{"compound": "Zn4Mg5", "space_group": "I4/mmm", "system": "(100) slab, 4.4 Å thick", "method": "r2SCAN meta-GGA", "average nearest-neighbor distance ⟨d_NN⟩ [Å]": 2.724, "slab thickness between the outermost nuclei [Å]": 3.234, "shortest nearest-neighbor distance [Å]": 2.573}